DD-r2SCAN predicts that a defect pair of a vacancy on the O sublattice and an Al-for-Hf substitution in monoclinic hafnium oxide (space group P2_1/c) (ground-state configuration in each charge state) (remark: not checked against measurements) has a relaxation volume in charge state -1 with the Fermi level at the valence band maximum of -3.8 Å3, a V_rel (q = -1, E_F = CBM) of -5.1 Å3, a formation energy shift per percent of tensile biaxial (001) strain, q = -1, at E_F = E_V of 135 meV/% and a formation energy change per unit tensile strain under [100] uniaxial stress, q = -1, E_F at the valence band maximum of -22 meV/%.
DD-r2SCAN predicts that Al on Ti's site next to N on O's site in anatase TiO2 (space group I41/amd) (in its lowest form at each charge) (remark: not checked against measurements) has a relaxation volume in charge state +4 with the Fermi level at the valence band maximum of 15.9 Å3, a V_rel (q = +4, E_F = CBM) of 15.0 Å3, a formation energy shift per percent of tensile biaxial (001) strain, q = +4, at E_F = E_V of -94 meV/%, a dE_f/dε for uniaxial stress ∥ [100] (ε > 0 in tension, q = +4, E_F = E_VBM, min. over orientations) of -95 meV/% and an upper limit over orientations of the formation energy vs. tensile strain slope, uniaxial stress along [100], charge +4, Fermi energy at the valence band edge of 20 meV/%.
RPBE gives an interstitial B atom in fcc nickel (ground-state configuration along the migration path) (remark: this method missed its lab check) an Ω_rel of 8.5 Å3.
DD-r2SCAN predicts that a defect pair of an interstitial H atom and a vacancy on the Ga sublattice in CuAu-I ordered GaInAs2 (ordered alloy, lowest-energy configuration for each charge state) (remark: not checked against measurements) has a relaxation volume in charge state -2 with the Fermi level at the valence band maximum of -5.7 Å3, a V_rel (q = -2, E_F = CBM) of -37.7 Å3, a formation energy shift per percent of tensile biaxial (001) strain, q = -2, at E_F = E_V of 59 meV/%, a minimum strain derivative of the defect formation energy over orientations, uniaxial tension along [100] of the tetragonal cell, charge state -2, Fermi level at the VBM of 28 meV/% and an upper limit over orientations of the formation energy vs. tensile strain slope, [100] uniaxial stress in the tetragonal setting, charge -2, Fermi energy at the valence band edge of 31 meV/%.
DD-r2SCAN gives a defect pair of a F-for-N substitution and an As-for-N substitution in hexagonal gallium nitride (ground-state configuration in each charge state) (remark: not checked against measurements) a relaxation volume in charge state 0 of 22.0 Å3, a formation energy sensitivity to equibiaxial tensile strain in the (001) plane for the defect with charge 0, ∂E_form/∂ε of -356 meV/%, a dE_f/dε for uniaxial stress ∥ [100] (ε > 0 in tension, q = 0, min. over orientations) of -195 meV/% and a strain derivative of the defect formation energy for uniaxial stress along [100] (tensile strain positive), charge state 0, maximum over defect orientations of -9 meV/%.
DFT (PBEsol) predicts that interstitial O in rock-salt TiN (space group Fm-3m) (in the lowest form on its migration path) (remark: not checked against measurements) has an Ω_rel of 11.2 Å3.
hybrid DFT (HSE06) predicts that Sc on C's site in C (space group Fd-3m) (in its lowest form at each charge) has a relaxation volume in charge state -1 with the Fermi level at the valence band maximum of 13.6 Å3, a V_rel (q = -1, E_F = CBM) of 12.8 Å3, a formation energy shift per percent of tensile biaxial (001) strain, q = -1, at E_F = E_V of -703 meV/% and a formation energy change per unit tensile strain under [110] uniaxial stress, q = -1, E_F at the valence band maximum of -348 meV/%.
DFT (r2SCAN) predicts that a W-for-Al substitution in B2 nickel monoaluminide (remark: not checked against measurements) has an Ω_rel of 5.0 Å3, a formation energy sensitivity to equibiaxial tensile strain in the (001) plane, ∂E_form/∂ε of -40 meV/% and a strain derivative of the defect formation energy under uniaxial tension along [100] of -12 meV/%.
DFT (r2SCAN) predicts that an Al interstitial in zirconium trialuminide (space group Pm-3m) (remark: another form may be the real one) has a defect relaxation volume (216-site supercell) of 21.9 Å3 and a separation between the defect atom and its nearest Al neighbour of 2.55 Å.
DFT (PBEsol) predicts that an In substitutional in rhodium (space group Fm-3m) (remark: this method missed its lab check) has an Ω_rel of 5.2 Å3, a formation energy sensitivity to equibiaxial tensile strain in the (111) plane, ∂E_form/∂ε of -143 meV/% and a strain derivative of the defect formation energy under uniaxial tension along [100] of -38 meV/%.
DFT (r2SCAN) predicts that a Ti-for-Ga substitution in zinc-blende gallium arsenide (space group F-43m) (ground-state configuration in each charge state) has a relaxation volume in charge state -1 with the Fermi level at the valence band maximum of 7.1 Å3, a V_rel (q = -1, E_F = CBM) of -10.6 Å3, a formation energy shift per percent of tensile biaxial (001) strain, q = -1, at E_F = E_V of -37 meV/% and a formation energy change per unit tensile strain under [110] uniaxial stress, q = -1, E_F at the valence band maximum of -18 meV/%.
DFT (r2SCAN) gives a Ti-for-Ta substitution in θ-tantalum nitride (space group P-6m2) (remark: a doubtful electronic state; not checked against measurements) an Ω_rel of -1.6 Å3, a formation energy sensitivity to equibiaxial tensile strain in the (001) plane, ∂E_form/∂ε of 36 meV/% and a strain derivative of the defect formation energy under uniaxial tension along [100] of 13 meV/%.
hybrid DFT (HSE06) gives a defect pair of an interstitial H atom and a F-for-O substitution in sapphire (alumina) (ground-state configuration in each charge state) (remark: not checked against measurements) a relaxation volume in charge state -2 with the Fermi level at the valence band maximum of 14.7 Å3, a V_rel (q = -2, E_F = CBM) of -1.7 Å3, a formation energy shift per percent of tensile biaxial (001) strain, q = -2, at E_F = E_V of -677 meV/%, a dE_f/dε for uniaxial stress ∥ [100] (ε > 0 in tension, q = -2, E_F = E_VBM, min. over orientations) of -337 meV/% and an upper limit over orientations of the formation energy vs. tensile strain slope, uniaxial stress along [100], charge -2, Fermi energy at the valence band edge of -106 meV/%.
HSEsol gives a defect pair of an O interstitial and an interstitial H atom in alpha-quartz silica (space group P3_221) (ground-state configuration in each charge state) (remark: not checked against measurements) a relaxation volume in charge state 0 of 21.0 Å3.
DFT (r2SCAN) gives H trapped at a vacancy of Si in Mo3Si (space group Pm-3n) (H next to 3 Mo) (remark: rough, from a coarse k-mesh) an Ω_rel of -3.0 Å3.
DD-r2SCAN gives an Al-on-As antisite defect in zinc-blende aluminum arsenide (space group F-43m) (ground-state configuration in each charge state) (remark: not checked against measurements) a relaxation volume in charge state -1 with the Fermi level at the valence band maximum of 10.9 Å3, a V_rel (q = -1, E_F = CBM) of 13.8 Å3, a min. slope of formation energy vs. (001) biaxial tensile strain across orientational variants of the defect, q = -1, E_F = VBM of -73 meV/%, a (dE_f/dε_∥)_max over orientations, (001) biaxial strain, tension positive, q = -1, E_F = E_VBM of -21 meV/%, a dE_f/dε for uniaxial stress ∥ [110] (ε > 0 in tension, q = -1, E_F = E_VBM, min. over orientations) of -50 meV/% and an upper limit over orientations of the formation energy vs. tensile strain slope, uniaxial stress along [110], charge -1, Fermi energy at the valence band edge of 29 meV/%.